transition-state theory on rev-vdW-DF2//r²SCAN+rVV10 run on β-Si3N4(10-10) slab capped with 4.5 NH2/nm² and 4.5 NH/nm², etch step (*N)2SiF2 + HF(g) + HF(g) → (*N)SiF3 + *NH + HF(g) (HF breaking the Si-N back bond, with a second HF as the proton's relay; once the site has reacted with 1 HF), 1.32 nm² surface cell (remark: r2SCAN+rVV10 missed its lab check on barriers; a higher saddle may lie on the way; a proton is already shared or passed in the adsorbed state) finished: common logarithm of the rate coefficient in s⁻¹ for crossing the barrier from the adsorbed state at 25 °C = -21.1, common logarithm of the rate coefficient in s⁻¹ for crossing the barrier from the adsorbed state at 250 °C = -6.6, common logarithm of the rate coefficient in s⁻¹ for crossing the barrier from the adsorbed state at 600 °C = 1.1
HSE06 on r²SCAN geometries run on amorphous InZnO_x (In/Zn = 1/2), O atom (bonded to 4 Zn; 3.22 Å from the defect) at an O vacancy holding one H (charge -1; as H on metal; the missing O was bonded to 4 Zn; nearest metals Zn at 1.7 Å, Zn at 1.7 Å, Zn at 1.9 Å, Zn at 2.3 Å and Zn at 3.2 Å) (remark: such values missed their lab check; a learned potential made the glass; it may ionize in a larger cell; metals trap two of the electrons, and in HSE06 such forms are almost never as stable as charge +1; the sign means little, as η is near 1) finished: ¹⁷O quadrupole coupling C_Q (eQV_zz/h) = -1.17 MHz
r²SCAN with HSE06 band edges run on cubic ordered In0.25Al0.75As in P-43m, Ni_{In}, chemically ordered alloy, growth conditions giving the lowest formation energy, Δμ(Ni) = -0.36 eV, Δμ(In) = -0.55 eV with respect to elemental Ni and In (remark: an unsure finite-size correction; not checked against measurements) finished: formation energy in the -3 charge state with the Fermi level at the valence band maximum = 6.83 eV
DD-RSH-CAM run on rhombohedral BaTiO3 in R3m, Ru_{Ti} (remark: less sure for a partly filled d or f shell; a charge may not be stable) finished: (3+/2+) triple donor level above the valence band = 0.70 eV, (3+/2+) triple donor level below the conduction band = 4.49 eV, (2+/+) double donor level above the valence band = 0.87 eV, (2+/+) double donor level below the conduction band = 4.32 eV